Q: What does r2SCAN+rVV10 give for tin-doped ZrO₂ in the polar Pca2_1 phase, Sn on 6.25% of cation sites (ε = 0% (biaxial), (001) film, Zr₃₀Sn₂O₆₄ SQS supercell, uniform P reversal along the tetragonal-mediated path) (remark: not checked against measurements)?
A: The switching barrier Eb is 43.0 meV per formula unit, the total energy change on polarization reversal with the dopant configuration frozen is 1.0 meV per formula unit and the Psp (half the switching charge along c) is 51.7 μC/cm2.

Task: estimate the r2SCAN meta-GGA result for wurtzite-type ZnO with lithium substituted on 16.7% and indium on 16.7% of the cation sites (zero stress, single Zn₃₂Li₈In₈O₄₈ SQS, homogeneous polarization switching via the nonpolar h-BN-like phase) (remark: not checked against measurements).
Answer: switching barrier Eb 51.9 meV per formula unit, total energy change on polarization reversal with the dopant configuration frozen -0.7 meV per formula unit and Psp (half the switching charge along c) 76.2 μC/cm2

Q: What does r2SCAN+rVV10 give for Pca2₁ Hf₀.₅Zr₀.₅O₂ with Sr on 6.25% and Nb on 12.5% of the cation sites (zero external stress, single Hf₁₃Zr₁₃Nb₄Sr₂O₆₄ SQS cell, concerted ferroelectric switching via tetragonal geometry) (remark: not checked against measurements; probably an upper bound)?
A: The switching barrier Eb is 39.4 meV per formula unit.

Task: estimate the r2SCAN meta-GGA result for polar orthorhombic (Pca21) ZrO2 with Ga on 6.25% of the cation sites and compensating vacancies on 1.56% of the O sites ((001) film at -2% biaxial strain, one quasi-random Zr30Ga2O63 cell, lowest unconstrained path found for polarization reversal in 32 formula units) (remark: not checked against measurements; its saddle is one of uniform reversal).
Answer: switching barrier Eb 28.4 meV per formula unit

Q: What does r2SCAN+rVV10 give for wurtzite-type AlN with zinc substituted on 16.7% and hafnium on 16.7% of the cation sites ((0001)-oriented film at +3% biaxial strain, single Al₃₂Zn₈Hf₈N₄₈ special quasirandom structure, lowest unconstrained polarization-switching path found for 48 formula units) (remark: not checked against measurements)?
A: The switching barrier Eb is 58.2 meV per formula unit.

Q: What does DFT (PBEsol) give for polar o-Hf₀.₅Zr₀.₅O₂ co-doped with cation-site La (6.25%) and anion-site Cl (3.12%) (zero external stress, single Hf₁₅Zr₁₅La₂O₆₂Cl₂ SQS cell, concerted ferroelectric switching via tetragonal geometry) (remark: not checked against measurements; the tetragonal structure is distorted)?
A: The switching barrier Eb is 80.9 meV per formula unit, the total energy change on polarization reversal with the dopant configuration frozen is 37.1 meV per formula unit and the Psp (half the switching charge along c) is 52.1 μC/cm2.

Q: What does r2SCAN meta-GGA give for wurtzite-type AlN with lithium substituted on 12.5% and tantalum on 12.5% of the cation sites (zero stress, single Al₃₆Li₆Ta₆N₄₈ SQS, homogeneous polarization switching via the nonpolar h-BN-like phase) (remark: not checked against measurements)?
A: The switching barrier Eb is 84.8 meV per formula unit, the total energy change on polarization reversal with the dopant configuration frozen is -41.7 meV per formula unit and the Psp (half the switching charge along c) is 110.6 μC/cm2.

Q: What does DFT (PBEsol) give for wurtzite ZnS with 50% Mg on the cation sublattice (zero stress, single Zn₂₄Mg₂₄S₄₈ SQS, homogeneous polarization switching via the nonpolar h-BN-like phase) (remark: not checked against measurements)?
A: The switching barrier Eb is 180.2 meV per formula unit and the total energy change on polarization reversal with the dopant configuration frozen is 0.1 meV per formula unit.

Q: What does HSE06 on r2SCAN+rVV10 geometries give for Pca2₁ ZrO₂ with La on 6.25% and Nb on 6.25% of the cation sites (ε = 0% (biaxial), (001) film, Zr₂₈La₂Nb₂O₆₄ SQS supercell, uniform P reversal along the tetragonal-mediated path) (remark: not checked against measurements)?
A: The switching barrier Eb is 21.3 meV per formula unit.

Task: estimate the HSE06 on r2SCAN+rVV10 geometries result for wurtzite GaN with Be on 4.17% of the cation sites and Ti on 4.17% of the cation sites (stress-free, one quasi-random Ga44Be2Ti2N48 cell, lowest unconstrained path found for polarization reversal in 48 formula units) (remark: not checked against measurements).
Answer: switching barrier Eb 104.6 meV per formula unit

Task: estimate the DFT-LDA result for wurtzite ZnO with 8.33% Cd on the cation sublattice ((0001)-oriented film at +2% biaxial strain, single Zn₄₄Cd₄O₄₈ special quasirandom structure, lowest unconstrained polarization-switching path found for 48 formula units) (remark: not checked against measurements).
Answer: switching barrier Eb 55.6 meV per formula unit

Task: estimate the HSE06 on r2SCAN+rVV10 geometries result for cerium-doped Hf₀.₅Zr₀.₅O₂ in the polar Pca2_1 phase, Ce on 12.5% of cation sites (ε = 0% (biaxial), (111) film, Hf₁₄Zr₁₄Ce₄O₆₄ SQS supercell, uniform P reversal along the tetragonal-mediated path) (remark: not checked against measurements).
Answer: switching barrier Eb 40.6 meV per formula unit